First-principles data

Within PET-MAD-S 1.6 (machine-learned potential), Au2SnP2 (P-3m1, no. 164) is found to have a Hill shear modulus of 23.55 GPa, a Hill Young's modulus EH of 64.62 GPa, an elastic stiffness c11 of 95.00 GPa, an elastic stiffness c12 of 68.11 GPa, an elastic stiffness c13 of 82.41 GPa and an elastic stiffness c33 of 121.3 GPa.
Within SevenNet-0 (machine-learned potential), Cr8Al (C2/m) is found to have a bulk modulus K of 195 GPa.
Within DFT-LDA, ScTiTaO6 (P-31c) (remark: doubtful: it includes the strain energy of another functional's geometry) is found to have a heat of formation of -3.5 eV atom⁻¹.
Within r2SCAN meta-GGA, C6H8As2 (P2_1/c, no. 14) (under 4 GPa pressure) is found to have an orientationally averaged effective hole mass (harmonic average) of 0.344 m0.
CuAl3 (Pm-3m) was studied in r2SCAN meta-GGA, where its density of states within about 0.2 eV of the Fermi energy equals 0.358 states/eV per atom and its ⟨vF⟩ equals 12.41 10⁵ m/s.
Au4AgGa (Cmmm, no. 65) was studied in BLYP, where its calculated electronic band gap equals 0.0 eV.
ordered CdS0.4Se0.2Te0.4 (I4mm, no. 107) was studied in DFT (PBEsol), where its density of states within about 0.2 eV of the Fermi energy equals 0.165 states/eV per atom.
Within DFT (PBEsol), InAlO3 (R3c) is found to have an ε(0) of 14.
ZnSnAsP (I2_12_12_1, no. 24) (+3.6% [100] uniaxial strain, lateral dimensions fixed) was studied in GW (G0W0 from r2SCAN), where its calculated direct gap Eg,dir equals 0.873 eV.
Li4UO5 (I4/m, no. 87) (biaxially strained by +0.75% in the (001) plane) was studied in N12, where its ε(0) equals 17.
Within r2SCAN meta-GGA, LuCuSSe (C2/m) is found to have a ⟨dNN⟩ (Lu site, 9-fold coordination) of 2.906 angstrom.
Within mTASK, NaLa2TaO6 (P21/c) (+2.4% biaxial strain in the (100) plane) (remark: doubtful) is found to have an effective mass of electrons of 2.87 m0.